Calculated properties

Ga substituting for Zn (site 3 of 4) in BeZn4Te5 [R3m] (1 in 16) was studied in DFT-r2SCAN, where its unit-cell parameter a equals 4.271 Å, its unit cell dimension c equals 52.53 Å, its doped-site bond distance d_avg, averaged over the 4 nearest neighbours equals 2.756 Å and its volumetric strain based on volume per atom equals 0.954 %.

Ba at the Sr position in SrZn4Si3 [P4/mmm, no. 123] (1 out of 4) was studied in DFT-r2SCAN, where its unit-cell parameter a equals 4.361 Å, its unit cell dimension c equals 7.693 Å, its doped-site bond distance d_avg, averaged over the 16 nearest neighbours equals 3.330 Å and its volumetric strain based on volume per atom equals 1.167 %.

TiCo4Ge6 [I-42m, no. 121] was studied in DFT (LDA), where its D(E) averaged from about 0.4 eV below to about 0.4 eV above EF equals 0.602 states/eV per atom.

Within r²SCAN+D3(BJ), the (10-10) surface of ScPd2AgGa2 [P-3m1] (7.6 Å film) is found to have a D(E) averaged from about 0.2 eV below to about 0.2 eV above EF of 0.565 states/eV per atom.